DFT results

crystal  space group  case  theory  enthalpy of formation [eV atom⁻¹]
NbMoS3Se  Pm, #6  sheet, 1-layer  r2SCAN+D3(BJ)  -1.0